| Crystal | System | Method | Remark | Quadrupole coupling C_Q of ¹⁷O [MHz] |
|---|---|---|---|---|
| low-density a-InGaZnO$_{4}$ (ρ = 5.24 g/cm³) | O atom (bonded to 2 In, 1 Ga and 1 Zn at 1.92 to 2.18 Å), non-defective cell, melt-quench realization 7 | LAK on r2SCAN geometries | such values missed their lab check; a learned potential made the glass | 2.52 |